1. InGaZnO4 (P2/m), Mg on Zn's site next to N on O's site, with its cations ordered, on the O site with 2 Ga + 2 Zn neighbours at a mean 1.99 Å, net spin 2 μB at charge +3 and 1 μB at charge +2, in a metastable form at charge +3: r²SCAN (remark: one charge is never the lowest (negative U); the pair isn't bound at some charges; one charge would lose its carrier to a band) mass-weighted lattice relaxation ΔQ between the +3 and +2 charge states 3.02 amu^½ Å, maximum atomic displacement between charge states +3 and +2 0.17 Å
2. theta-aluminum(III) oxide (C2/m, no. 12), point defect F_O, O site in a shell of 3 Al, mean radius 1.79 Å, charge states 0 and -1 with net moments of 1 μB and 0 μB respectively, the -1 state being metastable: HISS (remark: one charge is never the lowest (negative U)) mass-weighted lattice relaxation ΔQ between the 0 and -1 charge states 3.02 amu^½ Å, maximum atomic displacement between charge states 0 and -1 0.50 Å
3. HfZrO4 (Pc), F on O's site, on the O site with 1 Hf + 2 Zr neighbours at a mean 2.11 Å, net spin 1 μB at charge 0 and 0 μB at charge -1: DD-r2SCAN mass-weighted lattice relaxation ΔQ between the 0 and -1 charge states 4.72 amu^½ Å, maximum atomic displacement between charge states 0 and -1 0.48 Å
4. diamond cubic Si (Fd-3m), Sb on Si's site next to interstitial C, net spin 1 μB at charge 0 and 0 μB at charge -1: r²SCAN (remark: one charge would lose its carrier to a band) mass-weighted lattice relaxation ΔQ between the 0 and -1 charge states 2.83 amu^½ Å, maximum atomic displacement between charge states 0 and -1 0.22 Å
5. monoclinic zirconium(IV) oxide (P2₁/c, no. 14), point defect Pd_Zr, μ_tot(q = +1) = 1 μB, μ_tot(q = 0) = 0 μB: DD-r2SCAN (remark: the same atoms are lower as another defect) mass-weighted lattice relaxation ΔQ between the +1 and 0 charge states 2.62 amu^½ Å, maximum atomic displacement between charge states +1 and 0 0.18 Å